r²SCAN gives an ordered Lu6Zr5Ge0.5Si0.5O21(011) slab in #8 a surface energy per unit area of 1.23 J/m^2.
r2SCAN+rVV10 predicts that an AgAu2TaTe4(111) slab in #111 has a surface energy per unit area of 0.53 J/m^2.
r2SCAN+rVV10 gives the (11-21) surface of Nb(SeO3)F3 in P3 a surface energy per unit area of 0.59 J/m^2.
r2SCAN+D4 gives a BiCu2SbS4(013) slab in #11 a surface energy per unit area of 0.43 J/m^2.
r²SCAN predicts that a cubic cobalt monogermanide(100) slab has a surface energy per unit area of 1.12 J/m^2.
r²SCAN predicts that a Ta5Ir31Pd4(0001) slab in #187 has a surface energy per unit area of 1.92 J/m^2.
r²SCAN predicts that a Ta35MoN18(20-1) slab in #8 has a surface energy per unit area of 2.74 J/m^2.
r²SCAN gives a tricalcium orthophosphate(100) slab in #2 a surface energy per unit area of 0.74 J/m^2.
r²SCAN gives a Cs2NaGdHF5(010) slab in #38 a surface energy per unit area of 0.36 J/m^2.
r²SCAN gives a K3ZnH5(100) slab in #140 a surface energy per unit area of 0.25 J/m^2.
r²SCAN predicts that the (101) surface of Al5Mo7N14 in Cmcm has a surface energy per unit area of 2.64 J/m^2.
r2SCAN+D4 gives a Nb2S(001) slab in #63 a surface energy per unit area of 1.72 J/m^2.